Computed values

| Crystal | Symmetry | System | Functional | Remark | Substitution energy E_sub [eV] |
|---|---|---|---|---|---|
| silver tetracyanoborate | P-43m | Pt_{Ag}, 1 in 4 | r²SCAN | - | 1.55 |
| NbCo2Al3 | P4/mmm | Cd_{Al} (8-fold site), 1 in 12 | r²SCAN | - | 2.57 |
| CaCo5 | P6/mmm | Ta_{Ca}, 1 in 6 | SevenNet-l3i5 (machine-learned potential) | - | 0.11 |
| Sn2Ge6Se7Te | Cm | In_{Ge} (site 1 of 5), 1 in 12 | MS1 | doubtful: it includes the strain energy of another functional's geometry | -0.19 |
| BaCaMg | C2/m | Na_{Ca}, 1 in 12 | HSE | - | 0.11 |
| stannite Cu2ZnSiTe4 | I-42m | Sn substituting for Te, 1 in 16 | HSE | - | 2.20 |
| Mg2ScBiO6 | R3 | Y substituting for Sc, 1 in 7 | HSE | doubtful: it includes the strain energy of another functional's geometry | 0.25 |
| CuAl2-type diiron boride | - | Sb_{Fe}, 1 in 16 | GGA-PBEsol | doubtful: two programs disagree under PBEsol | 2.99 |